{"compound": "Mg on Hf's site near the interface of monoclinic HfO2(001) on amorphous SiO2", "system": "1.2 Å into the monoclinic HfO2 from interface 2, at a site bonded to 7 O", "method": "r2SCAN", "remark": "one site in one model; the same calculation in HSE06 missed its lab check", "CTL (-1/-2) relative to the m-HfO2 VBM [eV]": 1.11}